First-principles data

| compound | space group | method | result |
|---|---|---|---|
| tetragonal Fe2Ir9Zn | No. 123 | r²SCAN | magnetization M 0.00 Bohr magnetons per atom |
| hexagonal SnTaS2 | No. 187 | r²SCAN | d_NN(Ta–S) 2.47 Å; d_NN(Sn–S) 2.83 Å |
| KAg2ZnF5 | Immm | r2SCAN + SOC | valence-band spin splitting Δ_v 0.00 meV; valence-band linear Rashba/Dresselhaus spin-splitting coefficient 0.00 eV Å; spin splitting Δ_CB 0.00 meV; conduction-band spin-splitting coefficient α 0.00 eV Å |
| Ni2Pd4Pt3 | C2/m | r²SCAN | calculated energy gap including spin-orbit interaction 0.00 eV |
| orthorhombic CaSn2S4 | No. 40 | r2SCAN+rVV10 | energy spacing of the two uppermost valence bands 0.71 eV |
| Ni3VTe2Se2 | Cmm2 | r²SCAN | ρλ along the worst axis 36.9 ×10⁻¹⁶ Ω m²; current spin polarisation P -17 % |
| cubic MnFeCoSi | No. 216 | r²SCAN | calculated energy gap 0.00 eV |
| Tl3Y2PaS6 | C2/m | r2SCAN+rVV10 | size of the spin moment per protactinium atom with spin-orbit interaction included 0.85 Bohr magnetons; net spin moment with SOC 1.54 μB per formula unit |
| monoclinic NaTlFe2I8 | No. 12 | HSE | maximum absolute site-projected moment within Fe spheres 3.88 Bohr magnetons; maximum absolute site-projected moment within I spheres 0.13 Bohr magnetons |
| ZrAu2Zn | Pmmn | r²SCAN | unscreened Drude plasma energy 5.12 eV; lowest principal unscreened plasma frequency 4.88 eV; lowest plasmon frequency 12.63 eV; −Re(ε)/Im(ε) at a wavelength of 633 nm 0.17; solar-weighted absorptance of an optically thick sample 43 %; light transmittance τ_v of a 10 nm layer 31 % |
| rhombohedral K2TaTe3O12 | No. 166 | r²SCAN | d_NN(Te–O) 1.93 Å; d_NN(Ta–O) 1.98 Å; d_NN(K–O) 3.13 Å |
| MgAg8Ga6 | R-3 | r²SCAN | Ga NQCC (absolute value) 16.6 MHz; highest nuclear quadrupole resonance frequency of gallium 8.30 MHz |
| Y3RhPd2 | P4/mmm | r²SCAN | calculated energy gap 0.00 eV |
| rhombohedral Sr2Re6S11 | No. 167 | r²SCAN | d_NN(Re–S) 2.38 Å; d_NN(Sr–S) 3.02 Å |
| cubic lanthanum gallium garnet | No. 230 | r2SCAN shifted to the HSE06 gap | n(0) 1.93; electronic part of the relative permittivity (ε_el) 3.71; real part of the complex refractive index at 589 nm 1.96; Abbe number V_d 45; E_onset (direct absorption, α = 1/μm) 4.96 eV; calculated absorption edge offset above E_g 0.19 eV |
| monoclinic NiCoP2S6 | No. 5 | r2SCAN+rVV10 | stiffness coefficient c46 -1.9 GPa |
| RuIrGa2 | Fm-3m | r²SCAN | reflectivity at 450 nm 45 %; reflectivity at 550 nm 40 %; reflectivity at 633 nm 35 %; reflectivity at 650 nm 33 % |
| C4H14N2O11S2U | C2/c | r2SCAN+rVV10 | B_0 37 GPa |
| TlOsOCl4 | C2/m | r2SCAN+rVV10 | formation energy per atom -0.99 eV atom⁻¹ |
| orthorhombic SrCu2SeS | No. 63 | HSE | calculated energy gap 0.24 eV |
| orthorhombic Ag3PTe4 | No. 31 | r2SCAN+rVV10 | EFG V_zz (P) 0.31 ×10²¹ V/m²; P-site field-gradient asymmetry parameter 0.68 |
| C10H12Br4O | P21 | r2SCAN+rVV10 | bromine 4p occupation number per atom 5.0; occupied Br 4p band centre relative to the VBM -2.42 eV |
| AgHf2S4 | Fd-3m | r²SCAN | CIE 1976 lightness 57; CIELAB a* (+ red, − green) -2; CIELAB b* (+ yellow, − blue) -14; chroma C* 14 |
| trigonal NaLiNbCl6 | No. 163 | r2SCAN+rVV10 | Li NQCC (absolute value) 0.016 MHz; highest nuclear quadrupole resonance frequency of lithium 0.009 MHz; EFG V_zz (Nb) 14.1 ×10²¹ V/m²; Nb-site field-gradient asymmetry parameter 0.10; Nb NQCC (absolute value) 109 MHz; highest nuclear quadrupole resonance frequency of niobium 18.2 MHz |